Computed values

## Ge$_{2}$C in #4
LAK results
density of states N(E) averaged over approximately E$_{F}$ ± 0.4 eV: 0.057 states/eV per atom

## CaF2-type NiSi$_{2}$, substitutional Zr on the Ni site, 1 out of 8
PET-OMat-S (machine-learned potential) results
energy of substitution: 2.23 eV

## MgFe$_{6}$Ge$_{6}$ (magnesium iron germanide) in #191, (10$\bar{1}$1)-oriented surface, 11.3 Å thick film
PBEsol results
density of states N(E) averaged over approximately E$_{F}$ ± 0.2 eV: 0.768 states/eV per atom
degree of spin polarisation around E$_{F}$: -28.80 %
largest atomic spin magnetic moment: 1.807 Bohr magnetons

## BaIn$_{6}$AlGa intermetallic in #99
MS-B86bl results
enthalpy of formation: -0.15 eV per atom

## La$_{6}$AgGa intermetallic in #139, (1 0 0)-oriented surface, 10.6 Å thick film
r2SCAN results
calculated band gap: 0.00 eV

## NiAgCu$_{2}$ intermetallic in #166, (11$\bar{2}$0)-oriented surface, 5.2 Å thick film
r2SCAN results
density of states N(E) averaged over approximately E$_{F}$ ± 0.2 eV: 0.527 states/eV per atom
degree of spin polarisation around E$_{F}$: -28.74 %
largest atomic spin magnetic moment: 0.706 Bohr magnetons

## Fe4CoAl2 in R-3m, neutral Fe-on-Al antisite, 28-atom cell
HSE06 results
density of states N(E) averaged over approximately E$_{F}$ ± 0.4 eV: 0.347 states/eV per atom
degree of spin polarisation around E$_{F}$: -29.71 %
total spin moment m$_{s}$ of the cell: 51.2 Bohr magnetons
largest atomic spin magnetic moment: 3.060 Bohr magnetons

## LaPtGeSi in P21/m
r2SCAN results
shortest interatomic distance: 2.445 Å

## Ta2CSb2 in R-3m, sheet, 3 layers
HSE06+D3(BJ) results
calculated band gap: 0.00 eV

## Ba$_{3}$Sr$_{3}$Ca intermetallic in #176, (0001)-oriented surface, 3.4 Å thick film
vdW-DF-cx results
remark: doubtful: it includes the strain energy of another functional's geometry
specific surface energy: 0.55 J/m^2

## FePd3 in I4/mmm
PET-OMat-S (machine-learned potential) results
lowest Γ-point phonon frequency excluding acoustic modes (imaginary reported as negative): 128.1 cm-1

## Cu$_{2}$AuSbS$_{4}$ in #42
SOGGA11 results
density of states N(E) averaged over approximately E$_{F}$ ± 0.4 eV: 0.272 states/eV per atom